Relaxed structures from a DFT study of one Ar atom in amorphous TiSi2O6

They can include metastable forms, forms that only their symmetry keeps from distorting, and reference structures, such as a clean host or a free molecule. Many lattices were held, and may come from another functional. Learned potentials proposed many of the starting structures, and made any amorphous part.

A cell of the film with one added Ar (1 Ar, 72 O, 24 Si and 12 Ti atoms), relaxed in r2SCAN+rVV10:
109
Lattice="11.795 0.0352 -0.0403 0.0325 11.7829 0.3446 -0.0397 0.3433 11.582" pbc="T T T"
O 5.909 0.853 0.17
Si 5.574 5.589 0.361
Si 4.353 0.515 0.527
O 3.544 1.896 0.468
Si 7.359 0.414 0.767
O 10.906 1.593 0.816
Si 9.527 2.403 0.83
Si 0.102 0.258 0.943
O 1.692 4.218 1.052
O 4.593 4.522 1.051
O 2.998 7.318 1.129
O 0.419 7.892 1.071
O 9.622 3.884 1.441
O 8.248 1.617 1.452
Ti 3.28 3.354 1.496
O 6.112 6.605 1.517
O 1.376 0.561 1.909
O 11.051 10.879 1.917
O 10.819 6.092 2.228
O 7.048 11.142 2.295
O 4.451 11.668 2.401
Si 11.73 7.393 2.496
Si 9.683 5.019 2.601
O 8.27 5.759 2.729
O 2.672 9.596 2.766
Ti 2.854 7.842 2.878
Si 6.765 6.279 2.968
O 3.388 2.756 3.144
O 10.884 8.572 3.206
Si 5.77 11.296 3.312
O 1.288 7.06 3.383
Si 11.059 10.174 3.388
Ti 2.167 11.223 3.49
O 5.86 5.154 3.699
O 6.826 7.597 3.928
O 5.991 0.725 4.006
O 10.058 4.289 3.992
O 4.247 7.576 3.996
O 5.54 9.915 4.077
O 0.624 10.568 4.207
O 9.806 10.667 4.255
O 3.057 0.291 4.4
O 7.113 3.069 4.547
Si 5.536 8.374 4.55
O 8.487 0.868 4.908
Ti 3.325 2.068 4.9
Si 7.022 1.516 4.999
Si 5.957 4.149 4.959
O 1.65 2.616 5.274
O 4.62 3.365 5.37
O 11.226 6.27 5.446
Si 10.356 4.864 5.463
Si 9.338 11.321 5.637
O 9.06 5.528 6.211
O 5.524 8.346 6.166
O 6.408 5.004 6.277
O 11.059 3.734 6.359
Ar 2.085 8.14 6.38
O 8.378 10.242 6.37
O 6.473 1.459 6.505
O 10.579 11.73 6.586
O 3.691 1.337 6.777
Ti 0.855 2.95 6.83
Ti 10.323 7.127 6.788
O 4.307 10.491 7.141
O 8.427 7.718 7.227
O 10.965 8.761 7.26
Ti 7.499 5.88 7.377
Si 5.191 9.2 7.514
Si 11.019 0.385 7.726
O 0.419 1.418 7.702
O 1.991 4.009 7.742
Si 8.134 9.3 7.662
Ti 5.488 1.969 7.965
Si 3.787 11.762 8.006
O 10.852 6.227 8.245
O 6.634 9.562 8.162
O 9.744 1.04 8.501
O 3.719 5.872 8.473
O 6.291 6.611 8.528
O 4.477 3.363 8.601
O 4.38 8.358 8.631
O 4.952 0.423 8.705
Si 3.22 4.357 8.732
O 8.169 4.755 8.666
Si 10.77 9.394 8.768
O 9.157 9.685 8.861
O 11.531 10.825 8.879
O 2.481 11.406 8.884
O 7.032 2.146 9.051
Si 4.807 6.872 9.115
Ti 8.508 1.523 9.697
O 11.243 8.347 9.886
Ti 11.081 6.488 9.999
O 2.61 4.322 10.246
Ti 8.339 4.846 10.423
O 11.722 4.771 10.486
Ti 2.078 11.077 10.619
O 9.417 6.246 10.694
O 4.836 6.748 10.73
O 9.062 3.043 10.815
O 1.37 6.646 10.842
O 1.979 9.286 10.823
Si 1.413 4.976 11.1
O 6.817 5.122 11.309
O 0.673 11.97 11.411
O 8.249 12.116 11.398
O 3.562 11.569 11.527
Si 1.703 7.999 11.738

A cell of the film with one added Ar (1 Ar, 72 O, 24 Si and 12 Ti atoms), relaxed in r2SCAN+rVV10:
109
Lattice="11.7657 0.1765 -0.2044 0.1759 11.9293 0.0032 -0.2019 0.0015 11.8138" pbc="T T T"
O 9.02 7.484 0.316
O 11.74 0.537 0.435
Si 7.572 8.302 0.403
O 7.064 2.164 0.511
O 10.19 10.539 0.556
O 3.528 2.409 0.751
O 9.757 2.581 0.89
Si 4.773 7.423 1.057
O 6.399 7.433 1.078
O 7.581 9.744 1.133
O 4.225 8.941 1.179
Ti 11.568 2.148 1.274
Ti 2.896 10.138 1.376
Si 8.359 2.095 1.487
Ti 8.938 10.698 1.804
O 8.38 0.473 1.888
O 2.625 4.568 2.047
O 1.427 9.293 2.042
Si 2.855 2.952 2.113
O 4.253 6.599 2.327
O 1.426 2.28 2.351
O 3.531 11.449 2.449
O 8.039 2.922 2.846
Si 2.955 5.856 2.945
O 11.074 8.254 2.914
O 1.689 6.862 3.02
O 10.932 1.579 3.054
O 3.985 2.65 3.242
Si 0.932 8.273 3.191
O 9.001 9.789 3.571
O 6.235 10.911 3.628
O 8.818 7.182 3.865
Ar 11.266 4.883 4.036
Si 9.884 8.39 3.999
Ti 4.441 11.233 3.974
Si 7.808 2.366 4.343
O 6.289 1.853 4.425
O 3.338 5.414 4.444
Si 10.497 1.156 4.522
Si 4.714 2.192 4.602
O 8.846 1.155 4.66
O 1.193 8.946 4.658
O 3.883 9.689 4.654
Ti 7.393 10.133 4.69
O 11.092 11.505 4.814
O 5.956 5.651 4.855
O 4.067 0.764 5.046
Ti 7.377 6.801 4.973
O 6.788 8.504 5.142
O 8.088 3.562 5.408
Si 4.558 5.034 5.434
O 10.46 8.744 5.482
O 4.622 3.427 5.643
O 11.052 2.03 5.79
Ti 0.112 9.964 5.823
Ti 2.945 9.312 6.189
O 7.425 11.038 6.228
O 8.292 6.263 6.403
O 1.679 10.581 6.47
O 2.446 7.648 6.747
Ti 8.534 4.512 6.854
O 4.192 5.675 6.867
O 10.308 4.25 7.254
O 1.56 5.239 7.393
O 4.169 9.734 7.426
Si 2.818 6.261 7.502
O 8.573 9.07 7.481
Ti 10.926 2.226 7.611
O 10.945 6.855 7.562
O 11.483 9.874 7.684
Si 7.759 10.453 7.717
Ti 10.229 8.448 7.882
O 11.401 0.537 8.079
O 7.272 4.403 8.128
Ti -0.04 5.104 8.233
O 9.255 2.101 8.35
O 8.654 11.535 8.494
O 6.45 10.172 8.56
O 0.33 3.008 8.943
Si 4.919 9.848 8.851
Si 0.279 10.891 8.911
O 3.132 6.507 9.069
O 1.874 10.888 9.081
Si 8.56 0.992 9.32
Si 7.064 5.201 9.523
O 5.725 6.083 9.507
O 8.388 6.132 9.745
O 9.944 8.241 9.67
O 4.701 8.501 9.692
O 7.12 1.564 9.762
O 4.374 11.072 9.751
Si 4.421 6.935 9.929
O 0.208 5.188 10.034
O 11.402 10.78 10.159
Si 2.887 11.497 10.186
O 2.649 1.164 10.3
Si 0.753 3.679 10.431
O 4.867 2.604 10.516
O 2.391 3.708 10.459
Si 8.732 7.541 10.465
O 7.339 8.449 10.574
O 9.409 0.649 10.655
O 7.009 4.101 10.688
Si 6.448 2.59 10.827
Si 3.323 2.483 10.964
Si 10.694 11.615 11.347
O 4.086 6.724 11.498
O 2.439 10.838 11.587
O 0.147 3.012 11.741

A cell of the film with one added Ar (1 Ar, 72 O, 24 Si and 12 Ti atoms), relaxed in r2SCAN+rVV10:
109
Lattice="11.7657 0.1765 -0.2044 0.1759 11.9293 0.0032 -0.2019 0.0015 11.8138" pbc="T T T"
O 9.066 7.589 0.107
O 11.725 0.514 0.389
O 7.045 2.294 0.535
Si 7.572 8.238 0.451
O 10.141 10.566 0.644
O 3.498 2.381 0.745
O 9.754 2.524 0.868
Si 4.867 7.319 1.074
O 6.497 7.298 1.209
O 4.34 8.846 1.188
O 7.597 9.659 1.213
Ti 11.56 2.103 1.267
Ti 3.049 10.089 1.356
Si 8.345 2.104 1.49
O 8.278 0.485 1.876
Ti 8.876 10.71 1.892
O 1.539 9.302 2.028
Si 2.828 2.908 2.114
O 2.553 4.52 2.063
O 4.27 6.479 2.295
O 1.419 2.197 2.356
O 3.751 11.402 2.382
O 8.111 2.934 2.864
Si 2.947 5.807 2.938
O 11.131 8.303 2.904
O 1.721 6.863 3.006
O 10.912 1.54 3.063
O 3.975 2.638 3.23
Si 0.997 8.294 3.168
O 6.429 10.825 3.633
O 9.073 9.825 3.67
O 8.85 7.218 3.858
Ti 4.62 11.181 3.932
Ar 11.262 4.855 3.963
Si 9.94 8.403 3.996
Si 7.834 2.36 4.344
O 6.309 1.866 4.369
O 3.333 5.378 4.441
Si 10.505 1.145 4.549
Si 4.729 2.163 4.57
O 1.274 8.963 4.637
O 3.956 9.66 4.573
O 8.847 1.127 4.691
O 5.944 5.633 4.902
Ti 7.36 6.809 4.921
Ti 7.453 10.12 4.881
O 11.134 11.505 4.867
O 4.126 0.709 4.982
O 6.735 8.472 5.122
O 8.114 3.563 5.405
Si 4.54 4.991 5.446
O 10.592 8.646 5.484
O 4.624 3.381 5.63
O 11.041 2.032 5.818
Ti 0.208 9.97 5.828
Ti 3.025 9.298 6.118
O 6.945 11.216 6.247
O 8.292 6.332 6.38
O 1.76 10.569 6.474
O 2.516 7.659 6.741
Ti 8.532 4.566 6.822
O 4.125 5.588 6.884
O 8.588 9.49 6.881
O 10.291 4.3 7.266
O 4.286 9.733 7.311
O 1.463 5.314 7.388
Si 2.785 6.253 7.509
Ti 10.927 2.23 7.646
Ti 10.105 8.552 7.588
Si 7.623 10.605 7.602
O 10.87 6.948 7.681
O 11.466 9.889 7.656
O 11.384 0.536 8.141
O 7.255 4.393 8.072
Ti 11.662 5.349 8.075
O 9.279 2.154 8.424
O 8.501 11.67 8.402
O 6.539 9.953 8.576
Si 4.949 9.811 8.78
Si 0.248 10.869 8.947
O 0.31 3.032 8.957
O 3.076 6.464 9.088
O 1.846 10.857 9.112
Si 8.519 1.042 9.335
O 5.677 6.128 9.335
O 9.429 8.551 9.294
Si 7.008 5.242 9.428
O 8.305 6.217 9.61
O 4.545 8.516 9.629
O 4.412 11.102 9.592
O 7.111 1.657 9.802
Si 4.394 6.937 9.887
O 0.181 5.196 10.077
Si 2.94 11.476 10.136
O 11.351 10.712 10.181
O 2.675 1.142 10.277
Si 8.512 7.67 10.289
O 4.846 2.655 10.53
Si 0.729 3.684 10.452
O 2.364 3.696 10.466
O 9.342 0.564 10.642
O 6.945 4.208 10.652
O 7.049 8.371 10.655
Si 6.423 2.687 10.845
Si 3.304 2.474 10.961
Si 10.642 11.569 11.362
O 4.219 6.677 11.473
O 2.618 10.784 11.558
O 0.137 3.004 11.763

A cell of the film with one added Ar (1 Ar, 72 O, 24 Si and 12 Ti atoms), relaxed in r2SCAN+rVV10:
109
Lattice="11.7657 0.1765 -0.2044 0.1759 11.9293 0.0032 -0.2019 0.0015 11.8138" pbc="T T T"
O 0.349 3.037 0.008
O 9.075 7.588 0.122
O 11.732 0.52 0.395
O 7.046 2.296 0.545
Si 7.577 8.226 0.473
O 10.134 10.583 0.661
O 3.525 2.404 0.77
O 9.76 2.505 0.874
Si 4.881 7.296 1.098
O 6.512 7.277 1.236
O 4.361 8.823 1.227
O 7.599 9.648 1.231
Ti 11.57 2.101 1.291
Ti 3.063 10.062 1.371
Si 8.347 2.101 1.497
O 8.268 0.484 1.892
Ti 8.869 10.709 1.911
O 1.555 9.28 2.05
Si 2.836 2.899 2.139
O 2.537 4.505 2.101
O 4.274 6.448 2.309
O 1.442 2.158 2.371
O 3.771 11.386 2.379
O 8.131 2.939 2.87
O 11.145 8.293 2.926
Si 2.953 5.788 2.969
O 10.925 1.557 3.086
O 1.73 6.846 3.05
O 3.989 2.637 3.249
Si 1.009 8.28 3.195
O 6.454 10.807 3.64
O 9.087 9.82 3.686
O 8.871 7.207 3.886
Ti 4.644 11.157 3.926
Si 9.954 8.399 4.016
Si 7.857 2.361 4.35
O 6.338 1.849 4.358
O 3.352 5.357 4.467
Si 10.521 1.154 4.57
Si 4.763 2.148 4.57
O 3.967 9.644 4.579
O 8.864 1.126 4.703
O 1.284 8.958 4.659
O 5.956 5.635 4.936
Ti 7.376 6.803 4.946
Ti 7.47 10.112 4.903
O 11.159 11.518 4.889
O 4.168 0.687 4.969
O 6.748 8.466 5.139
O 8.123 3.564 5.415
Si 4.559 4.971 5.471
O 10.602 8.649 5.505
O 4.676 3.362 5.636
O 11.041 2.05 5.838
Ti 0.22 9.973 5.848
Ti 3.035 9.277 6.122
O 6.945 11.212 6.26
O 8.302 6.329 6.408
O 1.776 10.552 6.497
O 2.541 7.631 6.741
Ti 8.536 4.559 6.841
O 4.125 5.54 6.915
O 8.589 9.492 6.894
Ar 2.442 1.794 7.225
O 10.295 4.314 7.281
O 4.294 9.716 7.318
O 1.462 5.303 7.427
Si 2.794 6.233 7.53
Ti 10.109 8.554 7.605
Si 7.622 10.604 7.617
Ti 10.922 2.24 7.668
O 10.881 6.957 7.714
O 11.463 9.899 7.672
O 7.254 4.39 8.088
Ti 11.664 5.353 8.118
O 11.37 0.546 8.167
O 9.262 2.159 8.414
O 8.499 11.669 8.416
O 6.54 9.952 8.593
Si 4.948 9.812 8.79
O 0.251 3.057 9.025
Si 0.239 10.877 8.966
O 3.086 6.465 9.107
O 1.837 10.87 9.125
Si 8.517 1.047 9.341
O 5.687 6.147 9.337
O 9.419 8.554 9.307
Si 7.008 5.245 9.441
O 8.312 6.209 9.63
O 4.405 11.112 9.584
O 4.54 8.527 9.655
O 7.111 1.662 9.812
Si 4.404 6.944 9.904
O 0.206 5.226 10.12
O 11.345 10.712 10.199
Si 2.937 11.459 10.159
Si 8.513 7.666 10.305
O 2.662 1.117 10.353
O 4.84 2.635 10.531
Si 0.725 3.706 10.499
O 2.361 3.678 10.476
O 9.348 0.577 10.645
O 6.923 4.213 10.666
O 7.046 8.355 10.677
Si 6.416 2.686 10.856
Si 3.304 2.466 10.986
Si 10.639 11.58 11.376
O 4.237 6.671 11.489
O 2.63 10.718 11.558

A cell of the film with one added Ar (1 Ar, 72 O, 24 Si and 12 Ti atoms), relaxed in r2SCAN+rVV10:
109
Lattice="11.7657 0.1765 -0.2044 0.1759 11.9293 0.0032 -0.2019 0.0015 11.8138" pbc="T T T"
O 9.065 7.479 0.316
O 11.745 0.519 0.432
Si 7.603 8.269 0.43
O 7.075 2.129 0.505
O 10.215 10.511 0.569
O 3.537 2.379 0.743
O 9.766 2.563 0.88
Si 4.82 7.396 1.062
O 6.447 7.412 1.149
O 4.253 8.91 1.139
O 7.613 9.723 1.136
Ti 11.576 2.129 1.263
Ti 2.936 10.114 1.393
Si 8.372 2.066 1.479
Ti 8.964 10.673 1.819
O 8.401 0.446 1.884
O 2.648 4.551 2.033
Si 2.866 2.932 2.103
O 1.482 9.316 2.143
O 1.431 2.272 2.34
O 4.257 6.591 2.324
O 3.598 11.423 2.449
O 8.053 2.89 2.84
Si 2.966 5.836 2.939
O 11.104 8.261 2.948
O 10.94 1.551 3.042
O 1.692 6.834 3.026
O 3.99 2.625 3.236
Si 0.964 8.256 3.242
O 9.015 9.767 3.593
O 6.261 10.872 3.635
O 8.857 7.152 3.885
Si 9.904 8.376 4.024
Ti 4.471 11.205 3.99
Si 7.82 2.329 4.335
O 6.299 1.82 4.41
O 3.353 5.39 4.436
Si 10.512 1.121 4.51
Si 4.726 2.167 4.593
O 8.859 1.115 4.653
O 1.22 8.881 4.731
O 3.892 9.664 4.667
Ti 7.407 10.108 4.715
O 5.973 5.624 4.835
O 11.115 11.47 4.8
O 4.079 0.743 5.049
Ti 7.396 6.771 4.97
O 6.806 8.471 5.143
O 8.1 3.522 5.403
Si 4.576 5.011 5.421
O 10.47 8.726 5.514
O 4.643 3.404 5.631
O 11.069 1.995 5.774
Ti 0.137 9.949 5.846
Ti 2.975 9.315 6.221
O 7.375 11.028 6.247
O 8.293 6.225 6.409
O 1.697 10.583 6.485
Ti 8.563 4.473 6.844
O 2.515 7.659 6.829
O 4.218 5.651 6.854
O 10.344 4.219 7.215
O 1.578 5.241 7.378
O 4.216 9.795 7.424
Si 2.857 6.233 7.521
O 8.566 9.069 7.451
Ti 10.959 2.19 7.597
O 10.94 6.829 7.572
O 11.502 9.842 7.692
Si 7.756 10.447 7.726
Ti 10.222 8.432 7.849
O 11.438 0.501 8.065
O 7.335 4.345 8.145
Ti -0.025 5.081 8.21
O 9.298 2.081 8.361
O 8.674 11.529 8.475
O 6.48 10.162 8.622
O 0.367 2.973 8.913
Si 4.938 9.836 8.867
Si 0.298 10.86 8.919
O 3.183 6.405 9.095
O 1.892 10.837 9.111
Si 8.578 0.977 9.318
Si 7.111 5.165 9.523
O 5.787 6.065 9.457
O 9.912 8.249 9.64
O 4.694 8.456 9.641
O 7.138 1.558 9.747
O 8.433 6.092 9.764
O 4.385 11.026 9.808
Si 4.479 6.888 9.916
O 0.205 5.141 10.012
O 11.4 10.766 10.158
Si 2.895 11.47 10.213
O 2.663 1.14 10.284
Si 0.765 3.64 10.409
O 4.879 2.579 10.511
O 2.402 3.682 10.453
Si 8.74 7.517 10.466
O 7.319 8.38 10.6
O 9.401 0.616 10.665
O 7.014 4.083 10.702
Si 6.46 2.568 10.824
Si 3.334 2.456 10.956
Ar 1.115 7.824 11.187
Si 10.697 11.591 11.352
O 4.2 6.675 11.495
O 2.433 10.858 11.63
O 0.153 2.974 11.716

A cell of the film with one added Ar (1 Ar, 72 O, 24 Si and 12 Ti atoms), relaxed in r2SCAN+rVV10:
109
Lattice="11.7657 0.1765 -0.2044 0.1759 11.9293 0.0032 -0.2019 0.0015 11.8138" pbc="T T T"
O 8.89 7.566 0.349
Si 7.465 8.423 0.41
O 11.734 0.49 0.47
O 7.143 2.011 0.503
O 10.213 10.477 0.513
O 3.493 2.327 0.709
O 9.793 2.598 0.872
Si 4.648 7.712 1.017
O 6.269 7.635 1.136
O 7.547 9.887 1.086
O 4.19 9.242 1.249
Ti 11.583 2.134 1.255
Ti 2.737 10.281 1.438
Si 8.427 2.055 1.495
Ar 5.973 4.648 1.576
Ti 8.99 10.67 1.788
O 8.521 0.45 1.938
O 2.679 4.582 1.94
Si 2.858 2.957 2.057
O 1.379 9.251 2.082
O 3.991 6.835 2.179
O 1.409 2.349 2.338
O 3.323 11.605 2.517
O 8.074 2.901 2.832
Si 2.86 5.899 2.845
O 10.979 8.285 2.912
O 10.939 1.584 3.043
O 1.497 6.766 3.014
O 3.974 2.649 3.197
Si 0.842 8.229 3.209
O 8.906 9.763 3.553
O 6.118 10.965 3.611
O 8.757 7.155 3.87
Si 9.797 8.384 4.007
Ti 4.331 11.297 3.969
Si 7.802 2.392 4.339
O 3.338 5.479 4.324
O 6.272 1.908 4.412
Si 10.481 1.147 4.5
Si 4.693 2.232 4.577
O 3.762 9.739 4.615
Ti 7.302 10.16 4.632
O 8.835 1.184 4.673
O 1.115 8.872 4.691
O 5.925 5.681 4.805
O 11.026 11.475 4.761
Ti 7.328 6.826 4.993
O 4.045 0.819 5.064
O 6.722 8.534 5.118
O 8.07 3.599 5.397
Si 4.509 5.087 5.36
O 10.366 8.736 5.49
O 4.566 3.485 5.588
Ti 11.796 10.119 5.604
O 11.063 2.002 5.769
Ti 2.892 9.4 6.195
O 7.484 11.039 6.172
O 8.245 6.276 6.42
O 1.58 10.627 6.429
O 4.135 5.739 6.784
Ti 8.51 4.53 6.86
O 2.469 7.763 6.882
O 10.289 4.25 7.244
O 1.5 5.325 7.323
O 4.147 9.998 7.33
Si 2.791 6.298 7.501
O 8.487 9.026 7.507
Ti 10.923 2.208 7.581
O 10.867 6.853 7.654
O 11.437 9.861 7.674
Si 7.766 10.47 7.676
Ti 10.158 8.455 7.931
O 11.419 0.531 8.073
O 7.251 4.427 8.142
Ti -0.054 5.102 8.229
O 9.258 2.083 8.343
O 8.744 11.489 8.445
O 6.423 10.36 8.512
Si 4.948 9.781 8.715
O 0.352 2.996 8.869
Si 0.286 10.872 8.883
O 4.946 8.213 9.046
O 1.885 10.835 9.05
O 3.128 6.372 9.083
Si 8.598 0.937 9.295
Si 7.078 5.113 9.6
O 7.126 1.429 9.736
O 9.843 8.287 9.719
O 5.651 5.824 9.793
O 8.308 6.164 9.802
Si 4.452 6.9 9.833
O 4.307 10.613 9.942
O 0.283 5.135 10.018
O 11.43 10.762 10.14
O 2.907 1.018 10.208
Si 2.901 11.352 10.202
Si 0.804 3.607 10.372
O 2.44 3.567 10.372
Si 8.617 7.589 10.496
O 9.444 0.622 10.64
O 4.96 2.62 10.566
O 7.218 8.501 10.576
O 7.235 3.933 10.674
Si 6.54 2.481 10.827
Si 3.403 2.387 10.923
Si 10.718 11.577 11.336
O 4.027 7.208 11.36
O 2.271 10.899 11.612
O 0.187 2.92 11.667

A cell of the film (72 O, 24 Si and 12 Ti atoms), relaxed in r2SCAN+rVV10:
108
Lattice="11.7657 0.1765 -0.2044 0.1759 11.9293 0.0032 -0.2019 0.0015 11.8138" pbc="T T T"
O 9.064 7.588 0.108
O 11.721 0.514 0.39
O 7.043 2.283 0.532
Si 7.569 8.236 0.452
O 10.138 10.565 0.639
O 3.508 2.38 0.743
O 9.749 2.521 0.864
Si 4.864 7.326 1.075
O 6.494 7.296 1.211
O 4.352 8.858 1.177
O 7.595 9.657 1.213
Ti 11.559 2.107 1.262
Ti 3.048 10.087 1.355
Si 8.342 2.1 1.488
O 8.28 0.481 1.878
Ti 8.876 10.705 1.891
O 1.55 9.281 2.028
Si 2.835 2.907 2.11
O 2.567 4.52 2.058
O 1.422 2.2 2.344
O 4.255 6.501 2.3
O 3.742 11.4 2.387
O 8.104 2.931 2.86
Si 2.944 5.806 2.942
O 11.13 8.307 2.907
O 1.702 6.843 3.026
O 10.914 1.558 3.062
O 3.977 2.632 3.231
Si 0.996 8.285 3.173
O 6.424 10.821 3.631
O 9.068 9.819 3.671
O 8.863 7.205 3.872
Ti 4.617 11.179 3.934
Si 9.941 8.402 4
Si 7.833 2.361 4.344
O 6.31 1.862 4.373
O 3.338 5.372 4.441
Si 10.508 1.154 4.546
Si 4.729 2.159 4.572
O 1.275 8.964 4.638
O 3.957 9.657 4.577
O 8.851 1.133 4.691
O 5.947 5.626 4.902
Ti 7.364 6.8 4.926
Ti 7.448 10.113 4.879
O 11.139 11.514 4.86
O 4.125 0.706 4.984
O 6.735 8.463 5.118
O 8.112 3.566 5.405
Si 4.543 4.987 5.448
O 10.594 8.653 5.487
O 4.624 3.376 5.633
O 11.046 2.042 5.814
Ti 0.209 9.977 5.824
Ti 3.026 9.3 6.122
O 6.941 11.211 6.244
O 8.284 6.327 6.392
O 1.76 10.573 6.474
O 2.522 7.66 6.742
Ti 8.527 4.56 6.83
O 4.127 5.586 6.884
O 8.585 9.487 6.882
O 10.291 4.306 7.261
O 4.285 9.739 7.314
O 1.464 5.316 7.386
Si 2.788 6.253 7.509
Ti 10.93 2.234 7.642
Ti 10.106 8.557 7.59
Si 7.622 10.605 7.6
O 10.873 6.954 7.682
O 11.465 9.896 7.655
O 11.386 0.541 8.139
O 7.25 4.386 8.079
Ti 11.663 5.353 8.072
O 9.28 2.159 8.418
O 8.502 11.674 8.393
O 6.54 9.959 8.579
Si 4.95 9.813 8.784
Si 0.248 10.874 8.945
O 0.313 3.037 8.951
O 3.077 6.463 9.089
O 1.847 10.86 9.11
Si 8.52 1.045 9.328
O 5.676 6.126 9.341
O 9.428 8.552 9.296
Si 7.008 5.24 9.434
O 8.305 6.216 9.611
O 4.546 8.515 9.629
O 4.412 11.101 9.6
O 7.112 1.66 9.796
Si 4.394 6.936 9.89
O 0.183 5.199 10.074
Si 2.937 11.477 10.139
O 11.351 10.716 10.178
O 2.674 1.144 10.276
Si 8.512 7.669 10.289
Si 0.73 3.686 10.448
O 4.847 2.656 10.523
O 2.365 3.697 10.467
O 9.341 0.566 10.636
O 6.947 4.207 10.66
O 7.047 8.367 10.655
Si 6.423 2.685 10.844
Si 3.307 2.475 10.959
Si 10.639 11.571 11.36
O 4.215 6.68 11.477
O 2.608 10.787 11.56
O 0.133 3.003 11.754
